{"formula": "Si(110) with a monolayer of H (one on each outermost Si atom)", "case": "etch step F2(g) → F (on a further Si and its neighbour Si) + F (on the site's own Si), with the surface's Si-Si parted (the first reaction of F2 near the Si-Si chain bond of (*Si)(*SiH)SiF2; once the site has reacted with 1 HF), simulation cell of 1.25 nm²", "xc": "rev-vdW-DF2//r2SCAN+rVV10", "remark": "not checked against measurements", "ΔE_ads prior to reaction (< 0 when bound) [eV]": -0.10, "energy of the product state with respect to the non-interacting reactants [eV]": -5.96}